orthorhombic Al3P2As (Imm2), (100) surface, thickness t = 3.9 Å by HSE06@PBE -> electron affinity (EA) 3.39 eV
MnFe (P4/mmm), (101) surface, 7.9 Å film by DFT-PBEsol (remark: doubtful) -> WF 5.11 eV